DFT results

Crystal	Space group	Functional	Mixing enthalpy with respect to R-3 MgGeO3 and R-3 MgHfO3 [meV atom⁻¹]
Mg2HfGeO6	R3, No. 146	PBEsol	30.92